{"compound": "tetragonal Os₃CuAl₆", "space_group": "#123", "system": "(105) slab", "method": "r2SCAN meta-GGA", "specific surface energy [J/m^2]": 2.2}
{"compound": "Cu2FeGaTe4", "space_group": "I-42m", "method": "r2SCAN+rVV10", "density ρ [g/cm3]": 5.98, "signed distance to the hull of all other phases (positive above) [meV/atom]": 60, "E_coh [eV per atom]": 3.45, "DOS at the Fermi level [per eV per atom]": 0.00}
{"compound": "hexagonal K₂HgSn", "space_group": "#194", "method": "r2SCAN+rVV10", "cell volume per atom [Å3/atom]": 34}
{"compound": "Na4WSe4S", "space_group": "P3", "method": "r2SCAN meta-GGA", "net spin moment [μ_B/atom]": 0.0}
{"compound": "orthorhombic Co₂TiIn", "space_group": "#51", "method": "r2SCAN meta-GGA", "shear modulus μ [GPa]": 60, "Young's modulus of elasticity [GPa]": 155}
{"compound": "trigonal ZnZrN", "space_group": "#143", "method": "r2SCAN meta-GGA", "cell volume per atom [Å3/atom]": 13}
{"compound": "monoclinic SrCuAsF₇", "space_group": "#7", "method": "r2SCAN+rVV10", "net spin moment [μ_B/atom]": 0.0}
{"compound": "orthorhombic NbMo₂N₃", "space_group": "#31", "method": "r2SCAN meta-GGA", "cell volume per atom [Å3/atom]": 10}